When Hf2CrRh in P4/mmm is calculated with r²SCAN+rVV10, the magnetic moment is 0.3 μB/atom.
We ran PET-OMAD-S (machine-learned potential) on HfInIrPd in F4̄3m, #216 and found that its lowest optical phonon at the zone centre (negative if imaginary) is 89.11 cm⁻¹.
We ran vdW-DF3-opt2 on As₄BeGe₂Zn in I4̄, #82 and found that its volume is 21 Å³/atom.
We ran GGA-PBEsol on ZnAlAsS in R3m (+2% biaxial strain in the (10-10) plane) and found that its energy relative to the unstrained cell is 7.117 meV/atom and its mean in-plane stress, positive in tension is 2.658 GPa.
When AsGaNa in C2/m, #12 (-3% biaxial strain in the (001) plane) is calculated with GGA-PBEsol, the volume is 22 Å³/atom.
When MoTa₄Ti in C2/m, #12 (+1.5% uniaxial strain along [100]) is calculated with GGA-PBEsol, the lowest optical phonon at the zone centre (negative if imaginary) is 101.3 cm⁻¹.
We ran r²SCAN on CdK₂Te₄Th in P2/m, #10 and found that its mean distance from the K site to its 6 nearest neighbours is 3.540 Å.
When ordered Ga₀.₄Al₀.₆P₀.₄Sb₀.₆ in R3m, #160 (at 6 GPa) is calculated with HSE06 (remark: without LO-TO splitting), the highest zone-center phonon is 414 cm-1.